First-principles data

Compound	Symmetry	Case	Functional	Remark	Result
aqueous conversion of [Ca(C6H4O2)(OH)(H2O)5]⁻ (distorted dodecahedral, singlet, ligand bound by 2 phenolic O) to [Ca(C6H4O2)(OH)(H2O)4]⁻ (capped trigonal prismatic, singlet, ligand bound by 2 phenolic O)	-	balanced by liquid water; ligand, in any protonation state: catecholate	r2SCAN-D4/SMD//B3LYP-D4 with no outer waters	not checked against measurements	standard Gibbs energy change at 25 °C 5.3 kJ/mol
hydroxylated monoclinic ZrO2(-111), with 4.5 bridging OH per nm²	-	O atom (bonded to C; one of 2 alike) of intact adsorbed tricarbonyl(1,3-cyclohexadiene)ruthenium, coverage 0.75 per nm²	r2SCAN ΔSCF on r2SCAN+rVV10 geometries	its lab check passed, but had no case like this	core-level O 1s binding energy (from the vacuum level of the adsorbate-free surface, calibrated to one measured line) 538.83 eV; core-level O 1s binding-energy shift (relative to the substrate's own line) 4.17 eV; initial-state part of the O 1s shift (relative to the substrate's own line) 3.16 eV; final-state (screening) part of the O 1s shift (relative to the substrate's own line) 1.01 eV
interstitial Ni in organosilicate glass (SiCOH), CH3/Si = 1/3	-	net charge 0, mean of per-cell minimum-energy sites	HSE06 on r2SCAN geometries	not checked against measurements; the glass is a bond-switching model	solution energy (against a free Ni atom) -0.71 eV
single adsorbed ruthenium atom on (111)-oriented silver strained 3% in biaxial tension	-	-	transition-state theory on PBEsol with r2SCAN+rVV10's prefactor	not checked against measurements; only a scale, as the barrier is under 3 kT	rate per path of hopping in the easiest direction (25 °C) 4.9e+11 s⁻¹; rate per path of hopping in the easiest direction (100 °C) 6.3e+11 s⁻¹; rate per path of hopping in the easiest direction (250 °C) 8.4e+11 s⁻¹; rate per path of hopping in the easiest direction (400 °C) 9.8e+11 s⁻¹
gas-phase dissociative ionization e⁻ + Sc(NEtMe)2(OH) → Sc(NEtMe)(OH) + NEtMe⁺ (rearranged) + 2 e⁻	-	-	PBE0-D3(BJ)//ωB97X-D3(BJ)	not checked against measurements	thermochemical threshold energy at 0 K 8.82 eV
titanium monosilicide	Pnma	Ir diffusion by exchange with a vacancy, substituting for Ti, with an Ti vacancy partner, cell setting b < c < a	RPBE on r2SCAN geometries	not checked against measurements; activation energies built on it missed their lab check	migration barrier (along [010]) 3.08 eV; upper bound on the migration barrier (in all three dimensions) 3.48 eV
a Si dangling bond (backed by two Si and one Ge) near the interface of HfO2/SiO2 on Si0.75Ge0.25(001) strained to Si	-	0.4 Å into the Si0.75Ge0.25 from interface 1, the upper (001) face of Si0.75Ge0.25 against SiO2, total charge 0, reaction: Si• + NH3 → Si-NH2 + H	HISS	one path at one site in one model; the bonds that change differ from those named; the released atom ends up bonded, not free; not checked against measurements	energy of the initial state relative to the neutral dangling bond alone and NH3 in the gas -0.60 eV; energy of the transition state relative to the neutral dangling bond alone and NH3 in the gas 0.94 eV
one Cd adatom on free-standing monolayer 1T-PtSe2 with one Pt vacancy	-	-	RPBE on r2SCAN+rVV10 geometries	not checked against measurements; may not be converged; a trap on the path costs more to leave; from below, a trap on the path costs more to leave; leaving the opening costs more	barrier to pass through the sheet from where it lands (from above) 0.35 eV; barrier to pass through the sheet from where it lands (from below) 0.70 eV
gaseous Mo(acac)	-	name: (acetylacetonato)molybdenum	binary-encounter-Bethe (BEB) theory on G0W0 levels//ωB97X-D3(BJ)	not checked against measurements; a ground state's spin is unsure	electron-impact ionization rate coefficient (Maxwellian electrons, kT = 2 eV) 2.2e-15 m³/s; electron-impact ionization rate coefficient (Maxwellian electrons, kT = 3 eV) 1e-14 m³/s; electron-impact ionization rate coefficient (Maxwellian electrons, kT = 5 eV) 4.5e-14 m³/s; electron-impact ionization rate coefficient (Maxwellian electrons, kT = 10 eV) 1.8e-13 m³/s
reaction Ru(cymene)(tmm)* → Ru(cyclo[C(C(CH3)2)CHCHC(CH3)CHCH])(tmm)* + H* on Ru(0001) precovered with 10.1 H per nm²	-	1.59 nm² cell, cymene: p-cymene, tmm: trimethylenemethane	optB88-vdW//rev-vdW-DF2	the same calculation in rev-vdW-DF2 missed its lab check on clean surfaces' barriers; the search may have missed a lower arrangement of the layer	activation barrier from the adsorbed reactant 0.29 eV; energy of the transition state less that on the clean surface, both relative to the gas 0.39 eV
bare Cu2O(111)	-	Si atom (in H2ISi; bonded to 2 H and I, and to O of the surface) of reacted SiH2I2 (split into H2ISi (on Cu and O) and I (on Cu)), coverage 0.81 per nm²	r2SCAN on r2SCAN+rVV10 geometries	another termination may be more stable; the surface is metastable, as it has a lower form; includes a rearrangement of the slab; other products may be lower; less sure, as electrons probably drifted into a level that the hole pulls down	Bader charge of Si (with the core hole, counting its charge) 1.76 e; adsorbate's gain of Bader electrons with the core hole (which overstates the charge transfer) 0.46
amorphous ternary oxide containing indium and gallium in a mole ratio of 1 to 5	-	H atom (nearest O at 0.982 and 2.42 Å; its O has Ga at 1.92 Å (which has 3 O), In at 2.13 Å (6 O)) at an O vacancy with one H 3.1 Å away (charge 0; as a hydroxyl; the missing O was bonded to 1 In and 2 Ga; the metals nearest to the vacant site are Ga at 1.5 Å, Ga at 1.5 Å, Ga at 3.0 Å, In at 3.0 Å and In at 3.4 Å)	HSE06 on r2SCAN geometries	a learned potential made the glass; this form is never the stable one in HSE06	net s spin on the atom (in its PAW sphere) -0.005 electrons
SrSnO3 in its perovskite form	-	(001)-oriented film under 0% biaxial strain, Pnma phase, pseudocubic axes with a ≤ b	LDA	the same calculation in r2SCAN+rVV10 missed its lab check; r2SCAN+rVV10 missed a lab check of how strain shifts anatase's soft mode	soft-mode share of the ionic permittivity along a 0.20; soft-mode share of the ionic permittivity along c 0.19
amorphous ternary oxide containing indium and gallium in a mole ratio of 1 to 2	-	O atom (bonded to 1 In and 2 Ga at 1.85 to 2.21 Å), melt-quench model no. 8, without defects	r2SCAN with semicore states	such values missed their lab check; a learned potential made the glass	quadrupole coupling C_Q of ¹⁷O 4.91 MHz
reaction of adsorbed MoO2F2 with adsorbed Zn to give adsorbed MoO2F and adsorbed ZnF on Mo(110) pre-covered with 14.3 Zn atoms per nm²	-	slab cell with a surface area of 1.12 nm²	r2SCAN+rVV10//rev-vdW-DF2	the same calculation in rev-vdW-DF2 missed its lab check on clean surfaces' barriers; the barrier may be too low, as DFT didn't follow the whole path; only an estimate, as no saddle converged	activation barrier from the separately adsorbed reactants 0.16 eV
zircon-type hafnium silicate	-	Ti–vacancy complex (TiHf–VSi), charge -1, spin 1/2, about C2v symmetry, nucleus: Hf with 8 O at 2.12 to 2.18 Å, 2.14 Å from the atom with the most spin	HSE	the isotropic part lacks core polarization	isotropic ¹⁷⁷Hf hyperfine coupling a -9.13 MHz; axial ¹⁷⁷Hf hyperfine coupling b (A∥ = a + 2b) 0.41 MHz
oxidation of the Si-C bond of Si(OSiH3)(OH)2-CH3 (model cluster, low-k organosilicate) by aqueous PAA	-	3 additional explicit water molecules, 1 M etchant, stepwise oxidation	B3LYP-D4/C-PCM	this method missed its lab check; B3LYP-D4 and ωB97M-V disagree, so the saddle may be misplaced	Gibbs energy rise at 25 °C (between the two points that set ωB97M-V's barrier) 131.3 kJ/mol
amorphous Ga2O3	-	O atom (bonded to 3 Ga; 2.90 Å from the defect) at an O vacancy (charge +2; the missing O was bonded to 3 Ga; nearest metals Ga at 1.7 Å, Ga at 2.1 Å, Ga at 2.8 Å, Ga at 3.1 Å and Ga at 3.6 Å)	r²SCAN	not checked against measurements; a learned potential made the glass; includes a lasting rearrangement of the glass; without the cell's charged background, about 0.2 eV higher per unit of positive charge; with the core hole its sign may differ	initial-state O 1s binding-energy shift (relative to its element's mean in the defect-free film) -0.31 eV; initial-state O 1s binding-energy shift (relative to the same atom without the defect) 0.41 eV
reaction Al(N(CH3)2)(acac)* → Al(N(CH3)2)* + acac* on Al/Cu-terminated θ-CuAl2(101)	-	acac: acetylacetonate	harmonic transition-state theory on rev-vdW-DF2	this method missed its lab check on barriers; DFT didn't follow the whole path	log10 of the forward rate constant in s⁻¹ (200 °C) -1.3; log10 of the forward rate constant in s⁻¹ (300 °C) 1.3; log10 of the forward rate constant in s⁻¹ (400 °C) 3.1; log10 of the backward rate constant in s⁻¹ (300 °C, per site at unit coverages) 6.1
TaCl5 adsorbed on Al-terminated Al3Ta(110) precovered with 5.0 C2H5 per nm²	-	1.4 nm² cell	rev-vdW-DF2	-	longest Ta-Cl bond length within the adsorbate 2.33 Å
substitutional P at the Al site of the Σ5 (210)[001] symmetric tilt grain boundary in CsCl-type NiAl	-	area per solute atom of 0.73 nm²	r²SCAN	not checked against measurements; the host has moments that may be an artifact	Rice-Wang change in the work of separation per solute atom (negative if embrittling) (solute at its most stable site on either fracture surface) -1.01 eV; change in the work of separation per area (solute at its most stable site on either fracture surface) -0.22 J/m²; free-surface segregation energy from a substitutional site in bulk NiAl (negative if bound) (solute at its most stable site on either fracture surface) -2.07 eV
interstitial H in amorphous In-Ga-Mg-O with an In:Ga:Mg atomic ratio of 1:1:1	-	averaged over sites	HSE06 (relaxed in HSE06)	a learned potential made the glass; not checked against measurements; in r2SCAN it would probably ionise first at some sites	lowest single-hop barrier (charge -1, H moves among the metals) 0.87 eV
amorphous Hf2Si2O5N2 network	-	reaction Hf-O + NH3 → Hf-NH2 + H-O of one molecule with one Hf-O bond, one site chosen for a low-lying TS, d(Hf–O) = 2.02 Å, ∠Hf–O–Hf = 104°, 6 O on the attacked Hf, 2 Hf on the leaving O	r2SCAN+rVV10	a learned potential made the glass; other bonds change too; rough, as the saddle's unstable mode wasn't resolved; includes a lasting rearrangement of the glass	zero-point correction to the transition-state energy (relative to the free gas and the empty glass) 0.04 eV
bare TiN(100)	-	N atom (bonded to 2 C and Sn; N-C 1.44 Å, N-Sn 2.02 Å) of intact adsorbed Sn(NMe2)4, coverage 0.86 per nm²	r2SCAN ΔSCF on r2SCAN+rVV10 geometries	its lab check passed, but had no case like this; at best metastable, as a reacted form is lower; the hole is probably overscreened in this small cell; a charge-transfer final state, so the main line may lie higher	core-level N 1s binding energy (from the Fermi level, calibrated to one measured line) 399.54 eV; core-level N 1s binding-energy shift (relative to the substrate's own line) 2.33 eV; final-state (screening) part of the N 1s shift (relative to the substrate's own line) 1.59 eV
amorphous ZrO2 on amorphous SiO2	-	Si atom (bonded to 4 O at 1.59 to 1.71 Å; 2.1 Å from the defect's centre; 1.6 Å into the amorphous SiO2 from the interface) at an O vacancy (charge +2; 0.3 Å into the amorphous ZrO2 from the interface) in a stack	HSE06 ΔSCF	atoms' shifts narrowly missed their lab check; one small model of the interface; includes a wider rearrangement of the stack; atoms move off their sites; the frozen core made Si's shifts 12% too large in test molecules	core-level Si 2p binding-energy shift (relative to the same atom without the defect) 1.84 eV
Nb4N3	I4/mmm	Bi dopant on a Nb site (BiNb), most favorable crystallographically distinct site	optB86b-vdW on r2SCAN geometries	not checked against measurements	solution energy (against bulk Bi and bulk Nb) 5.76 eV
[In(C5H7O2)2(H2O)2]+ (solvent: water)	-	octahedral, singlet, ligand bound by 4 carbonyl O; ligand, in any protonation state: acetylacetonate	ωB97M-V/SMD//B3LYP-D4 with no outer waters	-	HOMO energy -9.130 eV; LUMO energy (may be a diffuse state) 0.268 eV; continuum solvation energy -271.6 kJ/mol; dipole moment (about the center of mass) 8.70 D
the gas-phase dissociative ionization e⁻ + MnCp(CO)(NH3) → Mn(CO)(NH3)⁺ + Cp + 2 e⁻	-	-	PBE0-D3(BJ)//ωB97X-D3(BJ)	not checked against measurements; a ground state's spin is unsure	thermochemical threshold energy at 0 K 8.57 eV
vacant Ga site near the interface of pseudomorphic Al0.25Ga0.75N on GaN(0001)	-	4.2 Å into the GaN from interface 2, the N face, (000-1), of GaN against Al0.25Ga0.75N, at a site bonded to 4 N, Fermi level at the VBM of GaN, against α-Ga	HSE	one site in one model; a hybrid's energy for a metal is a doubtful reference; not checked against measurements	formation energy (charge 0) 7.86 eV; formation energy (charge -1) 9.25 eV; formation energy (charge -2) 11.06 eV; formation energy (charge -3) 13.29 eV
amorphous In-Zn oxide (In:Zn = 2:1)	-	metal atom (of those within 4 Å) whose 1s level changes most at an O vacancy (charge +2)	LAK ΔSCF on r2SCAN geometries	not checked against measurements; a learned potential made the glass; without the cell's charged background, about 0.2 eV higher per unit of positive charge; some sites include a lasting rearrangement of the glass	core-level Zn 2p binding-energy shift (relative to its element's mean in the defect-free film, mean over 11 sites where that is Zn) 0.31 eV; core-level Zn 2p binding-energy shift (relative to its element's mean in the defect-free film, lowest of 11 sites where that is Zn) -0.23 eV; core-level Zn 2p binding-energy shift (relative to its element's mean in the defect-free film, highest of 11 sites where that is Zn) 0.73 eV; core-level Zn 2p binding-energy shift (relative to its element's mean in the defect-free film, mean over the 5 sites where it's bonded to 3 O) 0.59 eV; core-level Zn 2p binding-energy shift (relative to its element's mean in the defect-free film, mean over the 5 sites where it's bonded to 4 O) 0.12 eV
Si–O bond cleavage in Si(OSiH3)F2-OSiH3 (a cluster model of SiO2) by F⁻ in aqueous solution	-	etchant at 1 mol/L, no additional explicit waters, associative path	B3LYP-D4/C-PCM	this method missed its lab check; rough, as its top isn't a saddle; with so few waters the barrier may be far off	Gibbs energy rise at 25 °C (between the two points that set ωB97M-V's barrier) 121.9 kJ/mol
IGZO	P2/m	Mn dopant on a Ga site (MnGa), Ga and Zn ordered in rows, charge -1, spin 5/2, about Cs symmetry, nucleus: O with 1 Mn at 2.08 Å and 3 In at 2.15 to 2.18 Å, 2.08 Å from the atom with the most spin	HSE	-	principal ¹⁷O hyperfine value (smallest in size) -7.14 MHz; principal ¹⁷O hyperfine value (middle in size) -7.23 MHz; principal ¹⁷O hyperfine value (largest in size) -9.56 MHz; core-polarization part of the isotropic ¹⁷O hyperfine coupling 0.71 MHz